r2SCAN+rVV10 run on FeAuF5 (C2/c) finished: largest atomic moment = 3.96 μB, magnetisation = 0.47 T, lead of parallel spins over the best other order = 5 meV per magnetic atom